Calculated properties

Crystal & Case & Theory & Remark & Energy of the proposed path's top above the separately adsorbed products [eV] \\
\hline
O3* → O2* + O* on Cp-precovered Ru(0001) (1.9 Cp/nm²) & in-plane cell area 1.59 nm² & rev-vdW-DF2 & this method missed its lab check on clean surfaces' barriers; an adsorbed state may be short-lived; no saddle, as the path falls straight to the products; a reactant or product has no intact minimum & 2.95 \\
reaction O2* → 2 O* on Al-terminated RuAl(100) precovered with 16.7 O per nm² & in-plane cell area 1.07 nm² & RPBE//rev-vdW-DF2 & the surface itself rearranges; the layer rearranges into a lower form than its reference; the layer has a lower arrangement that the search missed; the barrier may be too high, as the path starts above the reactants' lowest state; counts from the reactant's rearranged layer; the top may be too high, as its layer is in a higher form than the reactant's; no saddle was found on the path & 8.73 \\